Within DFT-LDA, ordered BeSe0.5S0.5 in P-4m2 is found to have an energy of mixing from BeSe and BeS in the F-43m structure of 14.15 meV/atom.